DFT results

With r2SCAN+D3(BJ), we obtain for the (1 0 0) face of monoclinic In2AlAs3 (C2) (18.9 Å slab) an electron affinity χ of 4.04 eV.